First-principles data

1. BaLaPt4Ge4 (barium lanthanum platinum germanide) in Pm, monoclinic: r2SCAN meta-GGA resistivity times mean free path along worst axis 52.3 ×10⁻¹⁶ Ω m²
2. LaPt2CuZn intermetallic in I-4m2, tetragonal: r2SCAN meta-GGA states at the Fermi level 0.43 per eV per atom
3. Sr3Pd2Ga9 intermetallic in Immm, orthorhombic: r2SCAN meta-GGA width of hyperbolic range 0.00 eV, mean interband ε2 from 800 to 2500 nm 44
4. Ho4PdGa12 intermetallic in Im-3m, cubic: r2SCAN meta-GGA volume 18 Å³ per atom
5. Dy2InGe2 in P4/mbm: r2SCAN meta-GGA reflectance (450 nm) 53 %, reflectance (550 nm) 50 %, reflectance (633 nm) 59 %, reflectance (650 nm) 59 %
6. Ruddlesden–Popper K3Cd2F7: r²SCAN + spin-orbit coupling valence spin splitting 0.00 meV, valence spin splitting coefficient α 0.00 eV Å, conduction spin splitting 0.00 meV, conduction spin splitting coefficient α 0.00 eV Å
7. TbPaMoO6 (terbium protactinium molybdenum oxide) in P42nm, tetragonal: r²SCAN shifted to the HSE06 gap refractive index at 589 nm (across c) 2.40, refractive index at 589 nm (along c) 2.49
8. C7H13CoN6 in P21/m, monoclinic: HSE06 hybrid DFT theoretical least direct gap 6.03 eV, theoretical band gap with spin-orbit coupling 6.02 eV
9. Sc2Se3 (scandium selenide) in Immm, orthorhombic: r²SCAN shifted to the HSE06 gap theoretical onset above band gap 0.75 eV, onset of direct absorption at 10 per μm 2.55 eV, direct absorption at 589 nm 0.00 per μm, efficiency of an ideal solar cell 0.5 μm thick by direct absorption 11.0 %
10. C20H28Ag2N4O10S2 in P-1: r²SCAN + spin-orbit coupling valence spin splitting 0.00 meV, valence spin splitting coefficient α 0.00 eV Å, conduction spin splitting 0.00 meV, conduction spin splitting coefficient α 0.00 eV Å
11. Ca2PbTeO6 in R3, rhombohedral: r2SCAN meta-GGA electron density of states mass 1.3 m_e, effective density of conduction states at 300 K 3.7e+19 per cm³, distance to the next conduction band 1.38 eV, hole mass 3.5 m_e, hole density of states mass 10 m_e, effective density of valence states at 300 K 8.4e+20 per cm³
12. LiPd(IO3)4 in P-1, triclinic: HSE06 hybrid DFT sizes of the largest moments within atomic spheres (Pd) 0.59 μB
13. CaPu2Se4 (calcium plutonium selenide) in I-42d, tetragonal: r2SCAN meta-GGA other spins edge below the valence band top 0.64 eV, other spins edge above the conduction band bottom 1.36 eV
14. CsHf2(AsO4)3 in R-3c, rhombohedral: r2SCAN meta-GGA electrons per atom (filled shells, As 4p) 1.1, band centre from the valence band top (filled shells, As 4p) -4.48 eV, electrons per atom (filled shells, O 2p) 5.0, band centre from the valence band top (filled shells, O 2p) -2.00 eV
15. Cs3MoF8 (cesium molybdenum fluoride) in I-42m, tetragonal: r²SCAN+U electrons per atom (filled shells, Cs 5p) 6.0, band centre from the valence band top (filled shells, Cs 5p) -6.61 eV, electrons per atom (filled shells, Mo 4d) 3.1, band centre from the valence band top (filled shells, Mo 4d) -4.68 eV, electrons per atom (filled shells, F 2p) 5.6, band centre from the valence band top (filled shells, F 2p) -3.30 eV
16. Ni14GeSb in P4/mmm, tetragonal: r2SCAN meta-GGA theoretical band gap with spin-orbit coupling 0.00 eV
17. orthorhombic perovskite CaHfO3: GW (G₀W₀@r²SCAN) theoretical least direct gap 6.88 eV, quasiparticle weight at valence top 0.78, quasiparticle weight at conduction bottom 0.83, theoretical band gap with spin-orbit coupling 6.81 eV, theoretical least direct gap with spin-orbit coupling 6.81 eV
18. (NH4)2S5 in P21/c, monoclinic: r²SCAN + spin-orbit coupling valence spin splitting 0.00 meV, valence spin splitting coefficient α 0.00 eV Å, conduction spin splitting 0.00 meV, conduction spin splitting coefficient α 0.00 eV Å
19. CrRuIr4 intermetallic in C2/m, monoclinic: r2SCAN meta-GGA nearest neighbours (Ir–Ir) 2.67 Å, nearest neighbours (Cr–Ru) 2.69 Å, nearest neighbours (Ru–Ir) 2.69 Å
20. La2MgRh3Sn4 intermetallic in P-4m2, tetragonal: r2SCAN meta-GGA absorption of a small sphere in water (400 to 700 nm) 22 μm²/μm³, absorption of a small sphere in water (700 to 1350 nm) 7.9 μm²/μm³
21. LaIrGa intermetallic in P-62m, hexagonal: r2SCAN meta-GGA wavelength (dip in reflectance) 570 nm, reflectance (dip in reflectance) 48 %
22. Mg6CdIn intermetallic in P-6m2, hexagonal: r2SCAN meta-GGA volume 22 Å³ per atom
23. FeOF in P41212, tetragonal: r²SCAN+U mean Bader charge (Fe) 1.99 e, mean Bader charge (O) -1.20 e, mean Bader charge (F) -0.78 e
24. Rh2GeSb in Pmn21: r2SCAN meta-GGA field gradient Vzz (Ge) 8.12 ×10²¹ V/m², field gradient's asymmetry (Ge) 0.70, quadrupole coupling size (Ge) 38.5 MHz, highest NQR line (Ge) 6.15 MHz, field gradient Vzz (Sb) -12.7 ×10²¹ V/m², field gradient's asymmetry (Sb) 0.69